Relaxed structures from a DFT study of these cases:
- an N vacancy with added F near the interface of Al2O3 on GaN(0001)
- an N vacancy near the interface of Al2O3 on GaN(0001)

They can include metastable forms and reference structures, such as a clean host or a free molecule. Learned potentials proposed many of the starting structures, and made any amorphous part.

A periodic cell (Al52FGa75H4N74O79, charge +1, net moment 1 μB), relaxed in r2SCAN:
285
Lattice="11.4785 0 0 -0.4415 11.47 0 -0.3313 -0.3754 23.6772" pbc="T T T"
N 0.791 10.104 0.029
N 8.741 2.443 0.093
N 2.518 4.023 0.078
N 10.895 4.821 0.13
N 6.534 0.191 0.226
N 0.322 1.714 0.189
N 4.798 6.271 0.191
N 1.687 7.069 0.249
N 6.965 8.583 0.157
N 3.903 9.37 0.186
N 10.054 7.865 0.29
N 9.161 10.89 0.274
Ga 5.122 1.472 0.675
Ga 2.148 2.209 0.703
Ga 7.285 3.53 0.716
Ga 2.539 10.634 0.743
Ga 8.308 0.708 0.849
Ga 10.462 3.026 0.783
Ga 4.304 4.482 0.769
Ga 1.213 5.253 0.801
Ga 3.483 7.582 0.825
Ga 0.362 8.387 0.836
Ga 5.654 9.858 0.831
Ga 10.967 11.355 0.796
Ga 9.652 6.104 0.92
Ga 6.524 6.871 0.912
Ga 8.687 9.102 0.903
N 5.18 1.461 2.661
N 2.107 2.215 2.671
N 10.496 2.989 2.726
N 7.394 3.754 2.652
N 4.299 4.508 2.724
N 1.22 5.276 2.741
N 2.538 10.635 2.706
N 10.951 11.389 2.736
N 8.284 0.709 2.773
N 9.629 6.038 2.827
N 6.499 6.828 2.829
N 3.427 7.576 2.758
N 0.349 8.348 2.768
N 8.719 9.109 2.821
N 5.644 9.876 2.765
Ga 3.425 0.949 3.35
Ga 5.622 3.231 3.349
Ga 6.501 0.205 3.377
Ga 0.352 1.708 3.366
Ga 8.73 2.495 3.386
Ga 2.539 3.986 3.37
Ga 10.956 4.749 3.425
Ga 7.833 5.527 3.376
Ga 4.727 6.285 3.404
Ga 1.663 7.058 3.404
Ga 10.063 7.847 3.437
Ga 3.864 9.372 3.383
Ga 0.795 10.13 3.41
Ga 9.18 10.906 3.412
Ga 6.954 8.618 3.456
N 6.514 0.195 5.32
N 3.42 0.947 5.303
N 0.342 1.702 5.318
N 8.734 2.483 5.329
N 5.642 3.236 5.296
N 2.535 3.993 5.323
N 7.843 5.524 5.319
N 4.745 6.299 5.34
N 1.657 7.052 5.346
N 3.863 9.367 5.328
N 0.78 10.116 5.348
N 10.942 4.755 5.362
N 10.058 7.825 5.367
N 6.964 8.609 5.38
N 9.18 10.896 5.352
Ga 4.308 4.505 5.945
Ga 11.388 -0.074 6.003
Ga 8.282 0.692 5.976
Ga 5.182 1.457 5.958
Ga 2.099 2.209 5.982
Ga 10.505 2.968 5.996
Ga 7.402 3.748 5.97
Ga 1.225 5.271 6.006
Ga 9.607 6.033 5.982
Ga 6.524 6.807 5.966
Ga 3.422 7.581 5.971
Ga 0.346 8.334 6.007
Ga 8.743 9.111 6.005
Ga 5.625 9.887 5.982
Ga 2.54 10.64 5.983
N 8.288 0.677 7.923
N 5.172 1.458 7.899
N 2.092 2.205 7.937
N 10.514 2.956 7.947
N 7.409 3.745 7.911
N 4.311 4.515 7.88
N 9.603 6.027 7.925
N 6.538 6.821 7.904
N 3.421 7.582 7.911
N 8.762 9.101 7.943
N 5.626 9.893 7.92
N 2.528 10.635 7.926
N -0.08 -0.091 7.952
N 1.215 5.267 7.968
N 0.345 8.319 7.951
Ga 5.63 3.237 8.518
Ga 2.568 3.982 8.55
Ga 4.764 6.307 8.497
Ga 6.972 8.625 8.53
Ga 6.507 0.213 8.572
Ga 3.42 0.936 8.587
Ga 0.345 1.672 8.634
Ga 8.734 2.458 8.553
Ga 10.901 4.754 8.587
Ga 7.838 5.535 8.569
Ga 1.674 7.062 8.59
Ga 10.063 7.795 8.597
Ga 3.858 9.371 8.552
Ga 0.786 10.09 8.622
Ga 9.191 10.89 8.594
N 5.627 3.254 10.441
N 4.777 6.326 10.415
N 6.482 0.259 10.517
N 3.396 0.926 10.537
N 8.739 2.457 10.486
N 2.6 3.977 10.504
N 7.81 5.537 10.526
N 10.066 7.758 10.545
N 6.984 8.671 10.458
N 3.851 9.379 10.486
N 9.212 10.894 10.537
N 0.341 1.636 10.622
N 10.875 4.747 10.558
N 1.696 7.033 10.567
N 0.796 10.023 10.58
Ga 1.225 5.218 11.004
Ga 10.476 2.931 11.144
Ga 7.39 3.723 11.054
Ga 4.375 4.563 11.071
Ga 6.506 6.873 11.077
Ga 3.488 7.593 11.094
Ga 8.77 9.115 11.098
Ga 5.629 9.929 11.071
Ga 8.276 0.677 11.19
Ga 5.134 1.524 11.18
Ga 2.118 2.213 11.19
Ga 2.534 10.612 11.206
Ga 9.534 6.024 11.274
Ga 0.337 8.24 11.256
Ga -0.513 11.274 11.306
H 8.314 0.628 12.723
O 1.121 5.022 12.834
O 6.579 7.388 12.841
O 7.317 3.354 12.873
O 4.792 4.789 12.908
O 3.884 7.515 12.893
O 9.073 8.966 12.926
O 5.331 10.008 12.884
O 4.75 1.949 12.96
O 1.833 2.436 13.024
O 10.408 2.997 13.08
O 9.034 6.135 13.13
O -0.25 10.706 13.1
O 2.554 10.825 13.084
O 0.227 7.849 13.159
Al 5.611 3.313 13.738
Al 8.139 7.674 13.66
Al 0.532 3.578 13.782
Al 5.294 8.396 13.808
Al 8.739 2.891 13.875
Al 4.042 6.07 13.913
Al 0.854 6.377 13.927
Al 4.155 10.907 13.947
Al 10.573 9.194 14.068
Al 1.14 11.12 14.301
Al 2.886 2.375 14.469
O 8.675 1.33 14.763
O -0.273 5.232 14.82
O 2.44 6.197 14.755
Al 9.357 5.734 14.896
O 6.969 8.625 14.855
O 5.56 0.466 15.008
O 4.123 3.603 14.969
O 4.249 9.428 14.976
O 5.082 6.862 15.073
O 9.658 7.624 15.094
O 3.081 0.722 15.193
O 0.446 0.769 15.187
O 6.656 2.967 15.218
O 8.977 4.021 15.162
O 0.726 9.606 15.229
O 9.455 10.242 15.225
O 1.394 3.129 15.339
Al 10.169 0.497 15.37
Al 7.042 1.172 15.592
O 7.541 5.948 15.657
Al 7.966 9.644 15.939
Al 6.508 7.322 16.123
Al 7.465 4.218 16.257
Al 4.52 0.837 16.489
Al 2.441 6.498 16.497
Al 0.653 1.983 16.621
Al -0.124 5.078 16.616
O 7.263 11.093 16.566
Al 4.321 3.957 16.689
Al 4.086 9.166 16.663
O 10.354 1.445 16.842
O 9.756 5.83 16.942
O 0.759 6.53 16.883
O 2.615 8.214 16.863
Al 0.989 9.071 16.882
Al 9.629 7.618 16.993
O 7.982 8.277 17.083
O 6.156 1.441 17.213
O 3.811 2.36 17.25
O 5.904 4.519 17.316
O 3.211 5.197 17.408
O 5.347 8.07 17.357
O 10.777 8.896 17.432
O 0.034 3.57 17.498
O 3.99 10.758 17.469
O 8.516 3.812 17.741
Al 9.554 2.444 18.016
Al 7.145 0.358 18.082
O 1.538 1.406 18.13
O 1.563 9.847 18.473
Al 9.085 5.361 18.628
O 8.493 1.182 18.763
Al 3.242 2.298 18.915
O 9.691 7.217 19.002
Al 5.845 4.633 19.113
Al 5.077 7.679 19.061
Al 10.273 9.3 19.103
Al 1.536 -0.033 19.203
O 5.916 10.779 19.264
O -0.627 11.019 19.294
Al 0.303 3.475 19.375
O 2.126 3.677 19.372
O 10.705 4.962 19.436
Al 2.922 5.318 19.367
O 4.638 6.013 19.39
O 3.757 8.812 19.449
O 8.687 10.115 19.368
Al 4.097 10.655 19.363
O 10.568 2.194 19.49
O 1.669 6.638 19.463
O 3.395 0.603 19.61
O 4.783 3.27 19.634
O 7.509 5.213 19.59
Al 1.947 8.442 19.649
Al 9.867 0.495 19.671
Al -0.2 6.668 19.809
O 6.513 8.056 19.95
Al 7.12 9.658 19.863
O 0.112 8.504 20.079
O 1.574 -0.286 21.134
O 6.729 2.119 21.333
O 0.525 3.63 21.325
O 3.06 5.14 21.314
O 3.98 10.629 21.337
O 9.319 0.618 21.407
Al 7.601 5.063 21.398
Al 5.213 2.945 21.49
O 8.979 3.834 21.487
O 5.807 4.774 21.485
O 2.037 8.644 21.475
O 3.406 2.292 21.563
O 10.773 6.314 21.553
O 7.251 9.717 21.638
Al 3.159 0.461 21.665
O 10.014 9.233 21.744
O 7.992 6.81 21.789
O 4.831 7.635 21.755
Al 0.471 9.583 21.755
Al 8.351 2.122 21.867
Al 2.231 3.65 21.857
Al 10.594 4.525 21.906
Al 6.627 8.034 21.892
Al 4.495 5.892 21.994
Al 3.664 9.004 22.003
Al 9.609 7.5 22.139
Al 8.765 10.461 22.131
H -0.03 1.318 22.845
H 6.23 -0.221 22.881
H 1.354 6.725 22.906
F 7.524 4.738 23.321
N 3.072 0.517 23.647
N 5.229 2.862 23.647

A periodic cell (Al52FGa75H4N74O79, charge +2), relaxed in r2SCAN:
285
Lattice="11.4785 0 0 -0.4415 11.47 0 -0.3313 -0.3754 23.6772" pbc="T T T"
N 0.783 10.103 0.036
N 8.721 2.487 0.116
N 2.52 4.01 0.057
N 10.92 4.793 0.105
N 6.53 0.193 0.225
N 0.314 1.705 0.189
N 4.738 6.268 0.196
N 1.657 7.067 0.244
N 6.96 8.559 0.168
N 3.894 9.369 0.182
N 10.025 7.849 0.303
N 9.145 10.898 0.279
F 7.85 5.527 0.381
Ga 5.12 1.474 0.684
Ga 2.142 2.202 0.702
Ga 2.534 10.638 0.748
Ga 10.468 3.013 0.796
Ga 7.272 3.534 0.797
Ga 4.283 4.467 0.779
Ga 1.236 5.236 0.792
Ga 3.434 7.596 0.829
Ga 0.348 8.395 0.844
Ga 5.64 9.868 0.834
Ga 10.958 11.352 0.805
Ga 8.296 0.718 0.862
Ga 9.805 6.083 0.935
Ga 6.36 6.934 0.923
Ga 8.676 9.112 0.919
N 5.172 1.452 2.666
N 2.098 2.211 2.669
N 10.487 2.983 2.732
N 7.38 3.734 2.705
N 4.29 4.498 2.728
N 1.209 5.269 2.733
N 2.53 10.629 2.707
N 10.941 11.383 2.741
N 8.275 0.704 2.78
N 9.609 6.028 2.802
N 6.508 6.805 2.793
N 3.421 7.57 2.759
N 0.337 8.339 2.77
N 8.71 9.103 2.827
N 5.638 9.865 2.763
Ga 6.493 0.197 3.389
Ga 3.415 0.942 3.356
Ga 0.347 1.7 3.375
Ga 8.727 2.479 3.413
Ga 5.603 3.216 3.377
Ga 2.527 3.978 3.379
Ga 10.948 4.74 3.436
Ga 7.827 5.507 3.397
Ga 4.718 6.274 3.411
Ga 1.654 7.05 3.41
Ga 10.053 7.839 3.445
Ga 3.854 9.368 3.391
Ga 0.787 10.124 3.417
Ga 9.172 10.901 3.424
Ga 6.947 8.608 3.461
N 6.506 0.187 5.325
N 3.412 0.94 5.305
N 0.334 1.696 5.322
N 8.727 2.474 5.346
N 5.63 3.228 5.312
N 2.525 3.988 5.326
N 7.836 5.52 5.325
N 4.743 6.293 5.337
N 1.649 7.045 5.346
N 3.856 9.361 5.33
N 0.771 10.108 5.349
N 10.932 4.752 5.362
N 10.049 7.815 5.368
N 6.954 8.598 5.377
N 9.17 10.888 5.358
Ga 11.379 -0.082 6.01
Ga 8.273 0.682 5.992
Ga 5.172 1.447 5.971
Ga 2.091 2.202 5.989
Ga 10.5 2.962 6.006
Ga 7.393 3.74 5.983
Ga 4.298 4.5 5.955
Ga 1.216 5.266 6.013
Ga 9.599 6.028 5.996
Ga 6.517 6.801 5.98
Ga 3.414 7.576 5.976
Ga 0.338 8.327 6.013
Ga 8.734 9.104 6.012
Ga 5.617 9.88 5.991
Ga 2.531 10.633 5.989
N 8.278 0.67 7.933
N 5.164 1.45 7.906
N 2.085 2.198 7.939
N 10.506 2.953 7.95
N 7.401 3.74 7.92
N 4.305 4.511 7.884
N 9.594 6.021 7.931
N 6.531 6.817 7.911
N 3.415 7.576 7.911
N 8.752 9.095 7.946
N 5.62 9.888 7.926
N 2.519 10.626 7.927
N -0.089 -0.099 7.953
N 1.207 5.262 7.968
N 0.337 8.312 7.953
Ga 5.62 3.23 8.526
Ga 2.561 3.977 8.549
Ga 4.757 6.303 8.505
Ga 6.965 8.621 8.541
Ga 6.498 0.208 8.585
Ga 3.412 0.926 8.589
Ga 0.334 1.664 8.633
Ga 8.727 2.452 8.56
Ga 10.894 4.749 8.595
Ga 7.83 5.53 8.58
Ga 1.668 7.058 8.593
Ga 10.055 7.79 8.603
Ga 3.851 9.366 8.557
Ga 0.777 10.085 8.628
Ga 9.183 10.884 8.604
N 4.772 6.323 10.42
N 6.471 0.262 10.532
N 3.387 0.914 10.536
N 8.735 2.453 10.49
N 5.617 3.245 10.451
N 2.596 3.972 10.498
N 7.803 5.533 10.534
N 10.058 7.755 10.548
N 6.976 8.67 10.467
N 3.845 9.376 10.488
N 9.205 10.891 10.545
N 0.327 1.627 10.614
N 10.871 4.744 10.562
N 1.693 7.029 10.568
N 0.786 10.018 10.585
Ga 1.222 5.213 11.002
Ga 10.473 2.926 11.146
Ga 7.385 3.716 11.052
Ga 4.368 4.56 11.07
Ga 6.5 6.87 11.087
Ga 3.483 7.592 11.097
Ga 8.764 9.113 11.107
Ga 5.62 9.929 11.079
Ga 8.27 0.675 11.199
Ga 5.112 1.521 11.19
Ga 2.104 2.204 11.162
Ga 2.525 10.602 11.213
Ga 9.53 6.021 11.277
Ga 0.33 8.234 11.255
Ga -0.52 11.269 11.317
H 8.313 0.63 12.734
O 1.139 5.009 12.831
O 7.314 3.33 12.867
O 4.815 4.796 12.903
O 6.578 7.386 12.852
O 3.894 7.524 12.896
O 9.074 8.97 12.934
O 5.323 10.02 12.89
O 4.68 1.975 12.98
O 1.826 2.405 12.991
O 10.421 2.992 13.083
O 9.039 6.139 13.132
O -0.251 10.708 13.116
O 2.548 10.808 13.088
O 0.227 7.839 13.151
Al 5.618 3.318 13.735
Al 8.142 7.675 13.664
Al 0.563 3.555 13.769
Al 5.299 8.412 13.809
Al 8.748 2.887 13.871
Al 4.067 6.076 13.903
Al 0.877 6.375 13.912
Al 4.143 10.914 13.964
Al 10.575 9.191 14.076
Al 1.144 11.087 14.321
Al 2.957 2.332 14.37
O 2.464 6.189 14.742
O 8.696 1.334 14.775
O -0.244 5.249 14.825
Al 9.386 5.74 14.888
O 6.97 8.633 14.858
O 5.58 0.474 15.001
O 4.131 3.594 14.95
O 4.263 9.436 14.987
O 8.974 4.04 15.141
O 5.081 6.863 15.092
O 9.651 7.634 15.097
O 0.486 0.74 15.239
O 3.124 0.699 15.175
O 6.669 2.963 15.203
O 0.723 9.554 15.229
O 9.464 10.26 15.239
O 1.446 3.106 15.3
Al 10.202 0.515 15.384
Al 7.058 1.177 15.587
O 7.561 5.969 15.684
Al 7.97 9.659 15.93
Al 6.511 7.337 16.129
Al 7.462 4.23 16.22
Al 4.535 0.85 16.484
Al 2.499 6.535 16.468
Al 0.699 2.031 16.614
Al -0.053 5.162 16.61
O 7.258 11.096 16.569
Al 4.272 3.955 16.658
Al 4.117 9.194 16.674
O 10.382 1.552 16.814
O 0.785 6.684 16.805
O 9.805 5.844 16.938
O 2.675 8.226 16.882
Al 0.975 8.939 16.865
Al 9.607 7.632 16.989
O 7.975 8.304 17.093
O 6.165 1.459 17.211
O 5.869 4.52 17.246
O 3.813 2.365 17.266
O 3.18 5.202 17.412
O 5.365 8.085 17.374
O 10.751 8.902 17.439
O 0.173 3.674 17.502
O 4.009 10.778 17.486
O 8.508 3.827 17.719
Al 9.498 2.434 18.009
Al 7.125 0.348 18.076
O 1.541 1.441 18.161
O 1.541 9.818 18.466
Al 9.1 5.371 18.584
O 8.486 1.161 18.753
Al 3.236 2.293 18.925
Al 5.824 4.632 19.008
O 9.667 7.187 19.007
Al 5.079 7.685 19.069
Al 10.29 9.349 19.093
Al 1.546 -0.04 19.185
O 5.921 10.772 19.275
O -0.627 11.063 19.285
Al 0.311 3.483 19.357
O 2.149 3.677 19.434
Al 2.917 5.329 19.373
O 4.649 6.008 19.393
O 8.703 10.126 19.424
Al 4.103 10.654 19.376
O 10.53 2.239 19.472
O 10.665 4.947 19.493
O 7.47 5.247 19.497
O 1.637 6.632 19.458
O 3.754 8.809 19.475
O 3.398 0.598 19.616
Al 1.931 8.443 19.649
Al 9.864 0.524 19.69
O 4.818 3.305 19.661
Al -0.232 6.678 19.828
Al 7.126 9.658 19.874
O 6.514 8.056 19.97
O 0.084 8.513 20.089
O 1.576 -0.292 21.133
Al 7.592 5.154 21.248
O 6.709 2.074 21.334
O 0.508 3.622 21.324
O 3.078 5.146 21.318
O 3.981 10.626 21.345
O 9.312 0.656 21.428
Al 5.232 2.955 21.503
O 2.021 8.632 21.477
O 3.431 2.292 21.566
O 8.87 3.926 21.596
O 5.89 4.796 21.638
O 10.765 6.332 21.574
Al 3.162 0.46 21.664
O 7.244 9.721 21.656
Al 2.232 3.644 21.82
O 7.983 6.811 21.806
O 4.828 7.632 21.77
O 10.008 9.244 21.779
Al 0.466 9.586 21.762
Al 8.311 2.143 21.9
Al 10.578 4.538 21.873
Al 6.614 8.045 21.9
Al 4.503 5.892 22.006
Al 3.651 9 21.994
Al 8.758 10.48 22.132
Al 9.602 7.518 22.151
H -0.04 1.313 22.845
H 6.224 -0.215 22.88
H 1.331 6.729 22.901
N 3.073 0.52 23.648
N 5.248 2.882 23.667

A periodic cell (Al52FGa75H4N74O79, charge +2), relaxed in r2SCAN:
285
Lattice="11.4785 0 0 -0.4415 11.47 0 -0.3313 -0.3754 23.6772" pbc="T T T"
N 0.786 10.106 0.028
N 8.725 2.488 0.105
N 2.523 4.012 0.061
N 10.925 4.796 0.098
N 6.535 0.195 0.217
N 0.318 1.707 0.182
N 4.741 6.27 0.184
N 1.662 7.069 0.237
N 6.965 8.56 0.159
N 3.899 9.373 0.177
N 10.03 7.851 0.292
N 9.149 10.896 0.274
F 7.855 5.53 0.372
Ga 5.125 1.477 0.678
Ga 2.145 2.202 0.7
Ga 2.537 10.641 0.741
Ga 10.472 3.015 0.786
Ga 7.277 3.536 0.788
Ga 4.289 4.471 0.775
Ga 1.238 5.24 0.79
Ga 3.438 7.598 0.821
Ga 0.353 8.397 0.836
Ga 5.645 9.87 0.826
Ga 10.962 11.354 0.798
Ga 8.301 0.72 0.854
Ga 9.809 6.086 0.928
Ga 6.363 6.936 0.914
Ga 8.681 9.111 0.912
N 5.177 1.455 2.659
N 2.103 2.212 2.665
N 10.492 2.986 2.723
N 7.385 3.736 2.696
N 4.295 4.501 2.723
N 1.213 5.273 2.728
N 2.534 10.631 2.7
N 10.946 11.385 2.734
N 8.281 0.706 2.772
N 9.614 6.03 2.794
N 6.512 6.807 2.784
N 3.425 7.572 2.751
N 0.342 8.342 2.762
N 8.715 9.104 2.819
N 5.643 9.867 2.756
Ga 6.498 0.199 3.381
Ga 3.42 0.944 3.35
Ga 0.351 1.703 3.369
Ga 8.733 2.482 3.405
Ga 5.609 3.219 3.37
Ga 2.532 3.981 3.373
Ga 10.953 4.742 3.43
Ga 7.832 5.51 3.388
Ga 4.723 6.277 3.405
Ga 1.659 7.053 3.404
Ga 10.058 7.841 3.438
Ga 3.859 9.37 3.383
Ga 0.792 10.127 3.41
Ga 9.178 10.903 3.416
Ga 6.952 8.609 3.452
N 6.512 0.189 5.317
N 3.417 0.943 5.299
N 0.34 1.699 5.315
N 8.734 2.477 5.337
N 5.635 3.231 5.305
N 2.53 3.99 5.319
N 7.842 5.523 5.316
N 4.748 6.296 5.33
N 1.655 7.048 5.34
N 3.861 9.363 5.322
N 0.777 10.112 5.343
N 9.178 10.89 5.35
N 10.938 4.754 5.356
N 10.056 7.818 5.36
N 6.96 8.6 5.368
Ga 4.303 4.503 5.948
Ga 11.386 -0.078 6.004
Ga 8.28 0.685 5.982
Ga 5.177 1.449 5.964
Ga 2.097 2.205 5.983
Ga 10.506 2.964 6
Ga 7.399 3.743 5.973
Ga 1.223 5.268 6.008
Ga 9.605 6.03 5.988
Ga 6.522 6.803 5.972
Ga 3.42 7.579 5.969
Ga 0.344 8.33 6.006
Ga 8.74 9.106 6.003
Ga 5.622 9.881 5.981
Ga 2.537 10.636 5.983
N -0.081 -0.093 7.949
N 8.287 0.673 7.921
N 5.17 1.453 7.899
N 2.091 2.202 7.933
N 10.514 2.955 7.945
N 7.408 3.743 7.908
N 4.309 4.514 7.877
N 9.602 6.025 7.923
N 6.536 6.818 7.901
N 3.421 7.579 7.905
N 0.343 8.317 7.946
N 8.76 9.097 7.937
N 5.626 9.888 7.915
N 2.527 10.631 7.922
N 1.214 5.264 7.964
Ga 5.628 3.234 8.515
Ga 2.567 3.979 8.548
Ga 4.762 6.305 8.498
Ga 6.972 8.622 8.529
Ga 6.506 0.208 8.571
Ga 3.417 0.932 8.586
Ga 0.344 1.669 8.633
Ga 8.733 2.455 8.55
Ga 10.901 4.752 8.588
Ga 7.837 5.532 8.569
Ga 1.674 7.061 8.586
Ga 10.062 7.793 8.596
Ga 3.857 9.369 8.551
Ga 0.785 10.088 8.622
Ga 9.19 10.887 8.593
N 5.626 3.252 10.436
N 4.777 6.324 10.413
N 6.484 0.256 10.514
N 3.394 0.923 10.534
N 8.739 2.456 10.479
N 2.6 3.974 10.499
N 7.81 5.536 10.522
N 10.067 7.758 10.541
N 6.985 8.668 10.454
N 3.851 9.379 10.484
N 9.213 10.893 10.534
N 0.341 1.635 10.617
N 10.876 4.747 10.555
N 1.697 7.033 10.561
N 0.796 10.023 10.579
Ga 7.39 3.721 11.045
Ga 1.227 5.218 10.997
Ga 10.476 2.929 11.136
Ga 4.374 4.56 11.066
Ga 6.506 6.87 11.074
Ga 3.487 7.592 11.09
Ga 8.77 9.115 11.095
Ga 5.63 9.926 11.064
Ga 8.277 0.677 11.186
Ga 5.134 1.52 11.172
Ga 2.117 2.21 11.186
Ga 0.338 8.241 11.25
Ga 2.534 10.612 11.207
Ga 9.535 6.024 11.267
Ga -0.514 11.275 11.305
H 8.32 0.637 12.72
O 1.136 5.025 12.826
O 6.58 7.385 12.838
O 7.316 3.35 12.861
O 4.795 4.786 12.903
O 3.885 7.514 12.89
O 9.075 8.973 12.923
O 5.339 10.003 12.878
O 4.75 1.938 12.951
O 1.822 2.433 13.021
O 10.408 2.998 13.07
O 9.037 6.141 13.121
O -0.249 10.715 13.102
O 2.558 10.833 13.088
O 0.233 7.857 13.153
Al 5.608 3.305 13.719
Al 8.141 7.678 13.651
Al 0.527 3.586 13.77
Al 5.297 8.392 13.8
Al 8.739 2.884 13.859
Al 4.046 6.069 13.906
Al 0.866 6.385 13.913
Al 4.166 10.9 13.933
Al 10.575 9.2 14.062
Al 1.142 11.127 14.303
Al 2.869 2.373 14.463
O 8.675 1.331 14.765
O -0.266 5.239 14.8
O 2.446 6.199 14.756
Al 9.367 5.737 14.878
O 6.971 8.625 14.851
O 5.549 0.463 15.006
O 4.107 3.593 14.951
O 4.252 9.424 14.969
O 8.978 4.024 15.14
O 5.084 6.858 15.073
O 9.666 7.629 15.086
O 3.064 0.737 15.21
O 0.447 0.773 15.198
O 6.651 2.96 15.198
O 0.731 9.612 15.229
O 9.458 10.247 15.228
O 1.38 3.144 15.34
Al 10.17 0.503 15.371
Al 7.035 1.171 15.581
O 7.554 5.955 15.654
Al 7.966 9.648 15.931
Al 6.512 7.324 16.115
Al 7.464 4.218 16.215
Al 4.51 0.842 16.482
Al 2.448 6.51 16.494
Al 0.65 1.994 16.624
Al -0.097 5.075 16.587
O 7.252 11.09 16.56
Al 4.289 3.958 16.659
Al 4.092 9.171 16.655
O 10.353 1.461 16.845
O 9.779 5.828 16.919
O 0.768 6.531 16.885
O 2.619 8.223 16.873
Al 0.995 9.084 16.88
Al 9.638 7.623 16.973
O 7.99 8.283 17.08
O 6.147 1.447 17.205
O 5.882 4.522 17.246
O 3.808 2.371 17.262
O 3.211 5.205 17.418
O 5.351 8.072 17.357
O 10.782 8.9 17.432
O 0.046 3.592 17.512
O 3.985 10.761 17.468
O 8.504 3.814 17.718
Al 9.525 2.438 18.013
Al 7.127 0.354 18.07
O 1.526 1.432 18.154
O 1.558 9.858 18.481
Al 9.1 5.367 18.572
O 8.477 1.174 18.759
Al 3.235 2.303 18.921
Al 5.83 4.637 19.009
O 9.688 7.196 18.986
Al 5.079 7.685 19.058
Al 10.28 9.327 19.09
Al 1.533 -0.02 19.211
O 5.91 10.773 19.259
O -0.634 11.044 19.298
Al 0.297 3.469 19.371
O 2.13 3.681 19.4
Al 2.925 5.324 19.369
O 4.657 6.011 19.404
O 8.692 10.119 19.397
Al 4.091 10.655 19.357
O 10.527 2.218 19.502
O 10.664 4.944 19.489
O 7.476 5.253 19.491
O 1.659 6.635 19.474
O 3.753 8.807 19.458
O 3.398 0.612 19.612
Al 1.937 8.444 19.646
Al 9.851 0.51 19.683
O 4.81 3.314 19.655
Al -0.212 6.672 19.805
Al 7.116 9.665 19.865
O 6.514 8.06 19.959
O 0.096 8.512 20.076
O 1.575 -0.276 21.138
Al 7.599 5.156 21.242
O 6.709 2.081 21.327
O 0.514 3.625 21.324
O 3.085 5.134 21.312
O 3.98 10.629 21.332
O 9.302 0.645 21.423
Al 5.232 2.961 21.499
O 2.025 8.646 21.472
O 3.429 2.299 21.562
O 8.874 3.928 21.59
O 5.896 4.799 21.629
O 10.772 6.335 21.559
O 7.243 9.723 21.647
Al 3.169 0.467 21.66
Al 2.234 3.645 21.833
O 7.988 6.815 21.795
O 4.83 7.637 21.763
O 10.009 9.245 21.761
Al 0.467 9.592 21.753
Al 8.313 2.142 21.887
Al 10.581 4.544 21.866
Al 6.617 8.046 21.89
Al 4.507 5.895 21.991
Al 3.655 9.006 21.991
Al 9.61 7.518 22.139
Al 8.757 10.476 22.129
H -0.033 1.313 22.837
H 6.228 -0.211 22.872
H 1.332 6.73 22.893
N 3.078 0.523 23.643
N 5.251 2.886 23.66
